Computed values

Ru4ZnSi3 (P4/nbm, #125) by DFT (r2SCAN) => incompressibility 254 GPa
AlBN2 (I-42d) by DFT (r2SCAN) => incompressibility 279 GPa
Sr7Ru3O13 (P4/mmm, #123) by DFT (r2SCAN) => incompressibility 140 GPa
Tl2Sb2O(PO4)2 (P-1, #2) by DFT (r2SCAN) => incompressibility 15 GPa
K2AuBi (Cmcm, #63) by r²SCAN+rVV10 => incompressibility 19 GPa
ZrSn2O6 (P42/mnm) by DFT (r2SCAN) => incompressibility 209 GPa
Ni5O8 (P-1, #2) by r²SCAN+U => incompressibility 183 GPa
Li2In3Si2Sb (Imm2) by DFT (r2SCAN) => incompressibility 50 GPa